DFT results

compound, measured, functional, remark, result
tetragonal OsAl2(001) on tetragonal magnesium silicon arsenide (110), -, r²SCAN+rVV10 with HSE06 band edges, -, valence-band edge of the film above that of the substrate 0.57 eV; conduction-band edge of the film above that of the substrate -0.15 eV
P63/mmc WSe2(0001) on I-42d CuInSe2(101), -, r²SCAN+rVV10 with HSE06 band edges, -, valence-band edge of the film above that of the substrate 0.50 eV; conduction-band edge of the film above that of the substrate 1.18 eV
tetragonal silver indium sulfide (110) on cubic copper(I) bromide (110), -, r²SCAN+rVV10, not checked against measurements, valence-band edge of the film above that of the substrate -1.07 eV; conduction-band edge of the film above that of the substrate -1.14 eV
tetragonal hafnium oxide (001) on tetragonal tribarium silicate (001), -, r²SCAN+rVV10 with HSE06 band edges, -, valence-band edge of the film above that of the substrate -2.45 eV; conduction-band edge of the film above that of the substrate -1.08 eV
Pnma CaZrO3(100) on R3c BiFeO3(11-20), -, r²SCAN+rVV10 with HSE06 band edges, -, valence-band edge of the film above that of the substrate -1.08 eV; conduction-band edge of the film above that of the substrate 1.18 eV
tetragonal barium titanate (110) on monoclinic hafnium trisulfide (001), -, r²SCAN+rVV10 with HSE06 band edges, -, valence-band edge of the film above that of the substrate -0.15 eV; conduction-band edge of the film above that of the substrate 1.20 eV
orthorhombic magnesium heptaboride (011) on rhombohedral germanium telluride (11-20), -, r²SCAN+rVV10 with HSE06 band edges, -, valence-band edge of the film above that of the substrate -0.90 eV; conduction-band edge of the film above that of the substrate 0.55 eV
P63mc GaN(11-20) on P31c Si3N4(10-10), "the interface of GaN with Si3N4: conduction band offset 2.5 eV (Si3N4's edge is the higher, MBE film, in situ XPS); the interface of Si3N4 with GaN: valence band offset 0.5 eV (Si3N4's edge is the higher)", r²SCAN+rVV10 with HSE06 band edges, -, valence-band edge of the film above that of the substrate -0.47 eV; conduction-band edge of the film above that of the substrate -3.42 eV
cubic indium arsenide (110) on orthorhombic lanthanum yttrium oxide (001), -, r²SCAN+rVV10 with HSE06 band edges, -, valence-band edge of the film above that of the substrate 2.13 eV; conduction-band edge of the film above that of the substrate -3.94 eV
trigonal hafnium diselenide (0001) on cubic potassium bromide (100), -, r²SCAN+rVV10 with HSE06 band edges, -, valence-band edge of the film above that of the substrate 0.66 eV; conduction-band edge of the film above that of the substrate -3.86 eV
hexagonal tungsten disulfide (0001) on cubic potassium iodide (100), -, r²SCAN+rVV10 with HSE06 band edges, -, valence-band edge of the film above that of the substrate 0.68 eV; conduction-band edge of the film above that of the substrate -2.53 eV
C2/m Ga4GeO8(001) on F-43m AlSb(110), -, r²SCAN+rVV10 with HSE06 band edges, -, valence-band edge of the film above that of the substrate -3.31 eV; conduction-band edge of the film above that of the substrate -0.61 eV
monoclinic yttrium niobate (010) on trigonal lanthanum oxide (0001), -, r²SCAN+rVV10 with HSE06 band edges, -, valence-band edge of the film above that of the substrate -1.51 eV; conduction-band edge of the film above that of the substrate -1.60 eV
tetragonal AlInAs2(112) [zincblende (110)] on cubic aluminum arsenide (110), -, r²SCAN+rVV10, not checked against measurements, valence-band edge of the film above that of the substrate 0.39 eV; conduction-band edge of the film above that of the substrate -0.16 eV
I-43d Bi4Ge3O12(110) on Cmc21 Y3GaO6(110), -, r²SCAN+rVV10 with HSE06 band edges, -, valence-band edge of the film above that of the substrate 0.23 eV
tetragonal lanthanum copper oxysulfide (001) on silicon carbide (110) [F-43m], -, r²SCAN+rVV10 with HSE06 band edges, -, valence-band edge of the film above that of the substrate 0.27 eV; conduction-band edge of the film above that of the substrate 0.90 eV
monoclinic neodymium disulfide (100) on orthorhombic calcium zirconate (010), -, r²SCAN+rVV10 with HSE06 band edges, 4f levels left out, valence-band edge of the film above that of the substrate 2.70 eV; conduction-band edge of the film above that of the substrate -1.92 eV
"tetragonal copper indium diselenide (101) on tetragonal cadmium tin phosphide (101), coincidence cell 2", -, HSE06 hybrid DFT, this method missed its lab check, valence-band edge of the film above that of the substrate -0.12 eV; conduction-band edge of the film above that of the substrate -0.58 eV
I-42d AgGaSe2(110) on I-42d MgGeAs2(110), -, r²SCAN+rVV10 with HSE06 band edges, not checked against measurements, valence-band edge of the film above that of the substrate -0.37 eV; conduction-band edge of the film above that of the substrate -0.49 eV
monoclinic lutetium tantalate (11-1) on tetragonal Ca4Sb2O(001), -, r²SCAN+rVV10 with HSE06 band edges, -, valence-band edge of the film above that of the substrate -4.44 eV; conduction-band edge of the film above that of the substrate -0.09 eV
I4/mmm SrO2(001) on P4/nmm BaHCl(001), -, r²SCAN+rVV10 with HSE06 band edges, -, valence-band edge of the film above that of the substrate 0.09 eV; conduction-band edge of the film above that of the substrate 0.36 eV
"tetragonal magnesium silicon arsenide (001) on tetragonal AlInP2(001) [zincblende (100)], coincidence cell 3", -, r²SCAN+rVV10 with dielectric-dependent hybrid r²SCAN band edges, not checked against measurements, valence-band edge of the film above that of the substrate 0.36 eV; conduction-band edge of the film above that of the substrate -0.04 eV
monoclinic zinc tungstate (010) on cubic strontium telluride (100), -, r²SCAN+rVV10 with HSE06 band edges, -, valence-band edge of the film above that of the substrate -3.15 eV; conduction-band edge of the film above that of the substrate -1.00 eV
orthorhombic Cu2HgSiS4(010) on orthorhombic silver thioarsenate (010), -, r²SCAN+rVV10 with HSE06 band edges, -, valence-band edge of the film above that of the substrate 0.17 eV; conduction-band edge of the film above that of the substrate 0.22 eV
tetragonal cadmium tin phosphide (110) on cubic copper(I) bromide (110), -, r²SCAN+rVV10 with dielectric-dependent hybrid r²SCAN band edges, not checked against measurements, valence-band edge of the film above that of the substrate 0.44 eV; conduction-band edge of the film above that of the substrate -0.94 eV
tetragonal zinc aluminum telluride (100) on tetragonal copper indium diselenide (110), -, r²SCAN+rVV10 with HSE06 band edges, -, valence-band edge of the film above that of the substrate -1.05 eV; conduction-band edge of the film above that of the substrate 0.41 eV
R-3m SrCN2(01-12) on Pnma YScO3(100), -, r²SCAN+rVV10 with HSE06 band edges, -, valence-band edge of the film above that of the substrate 1.40 eV; conduction-band edge of the film above that of the substrate -0.50 eV
F-43m CuI(110) on F-43m CdSe(110), -, r²SCAN+rVV10 with dielectric-dependent hybrid r²SCAN band edges, not checked against measurements, valence-band edge of the film above that of the substrate 0.80 eV; conduction-band edge of the film above that of the substrate 1.98 eV
cubic gallium arsenide (111)B on orthorhombic Cu2HgSiSe4(010), -, r²SCAN+rVV10 with HSE06 band edges, -, valence-band edge of the film above that of the substrate 0.89 eV; conduction-band edge of the film above that of the substrate 1.15 eV
cubic magnesium germanide (111) on trigonal praseodymium(III) oxide (0001), -, r²SCAN+rVV10 with HSE06 band edges, 4f levels left out, valence-band edge of the film above that of the substrate 3.51 eV; conduction-band edge of the film above that of the substrate -1.27 eV
trigonal germanium dioxide (10-11) on cubic zinc telluride (110), -, r²SCAN+rVV10 with HSE06 band edges, -, valence-band edge of the film above that of the substrate -3.36 eV; conduction-band edge of the film above that of the substrate 0.04 eV
"tetragonal cadmium tin phosphide (100) on cubic gallium arsenide (100), coincidence cell 2", -, r²SCAN+rVV10, not checked against measurements, valence-band edge of the film above that of the substrate -0.29 eV; conduction-band edge of the film above that of the substrate -0.38 eV